Calculated properties

With PET-OMAD-S (machine-learned potential), we obtain for CaBa2S3 (Immm, No. 71) (remark: without LO-TO splitting) a maximum zone-center phonon frequency (no LO-TO splitting) of 229 cm^-1.
Calculations on Au2Pt4MnMgN2 (I4/mmm, No. 139) with GGA-PBEsol (remark: not the ground state) yield a single-crystal elastic constant C44 of 45.90 GPa and a maximum atom-resolved spin moment of 2.978 μB.
Calculations on Ca6GeO8 (Fm-3m, No. 225) with WC (remark: doubtful: it includes the strain energy of another functional's geometry) yield an E_form of -2.80 eV atom⁻¹.
With r²SCAN, we obtain for beta-tellurium trioxide (uniaxial ε_[0001] = +3%, ε⊥ = 0) a low-frequency dielectric constant of 13.3.